Calculated properties

We ran r2SCAN meta-GGA on RhNi5Cu6 (space group #10) and found that its lattice constant a is 4.378 Å, its lattice constant b is 5.021 Å and its lattice constant c is 6.160 Å.